According to HISS, the BaTeS₃(001) surface in Pnma, #62 (d_slab = 5.5 Å) has a calculated minimum direct energy gap of 3.529 eV. At the GGA-PBEsol level, TlCrBF₆ in P1, #1 shows a maximum site-projected spin moment of 3.394 μB and a median optical excitation energy of 8.250 eV.